Simulation summary

PtCoCu2 (space group R3m) by EAM (force field) -> lowest zone-centre optic mode frequency (negative when imaginary) 60.86 cm⁻¹
w-BN (space group P63mc), -0.75% biaxial strain in the (0001) plane by GFN1-xTB (tight binding) -> lowest zone-centre optic mode frequency (negative when imaginary) 457.4 cm⁻¹